Calculated properties

Formula & System & Method & Smallest distance between an tin atom and any molybdenum atom [angstrom] & net atomic charge of the Sn solute from Bader analysis [e] & Segregation-induced normal expansion of the grain boundary, relative to the undecorated boundary [angstrom] \\
\hline
Sn at the Σ5 (001) twist grain boundary in bcc Mo & substituting for Mo, 2.01 solute atoms per nm² & r2SCAN & 2.77 & -0.15 & 0.10 \\